Calculated properties

CaHgO₂ (space group R3̄m, no. 166) / r²SCAN / bulk modulus: 77 GPa